First-principles data

## reaction Ti(N(CH3)2)3(Cp)* + H* → Ti(N(CH3)2)3* + CpH* on Si-terminated C54-TiSi2(111)
rev-vdW-DF2 results
remark: the saddle is only one stage's, and another may be higher; DFT didn't follow the whole path
stretched Ti-C bond length in the TS geometry (bond breaking): 2.25 Å
length of the forming C-H bond in the transition state: 1.52 Å
magnitude of the imaginary vibrational wavenumber at the saddle point, slab kept rigid: 1106 cm-1
total net Bader charge of the adsorbed species in the TS geometry: -0.32 e
zero-point vibrational energy correction to the forward reaction barrier: -0.17 eV